Computed values

trigonal YScPd₂Ga₂ [#164], (11-20) surface plane, 6.6 Å film; HSE06 hybrid DFT; electron work function: 3.9 eV